First-principles data

DFT (PBEsol) predicts that interstitial P (P(i)) diffusion in α-quartz SiO2 (path: the lowest for long-range travel along one line, charge -1) (remark: a rival form or path lies close; not checked against measurements) has a lowest principal value of the saddle's elastic dipole less the ground state's orientation average (positive if it expands the crystal) of -8.6 eV, a middle principal value of the saddle's elastic dipole less the ground state's orientation average (positive if it expands the crystal) of -5.1 eV and a highest principal value of the saddle's elastic dipole less the ground state's orientation average (positive if it expands the crystal) of 2.1 eV.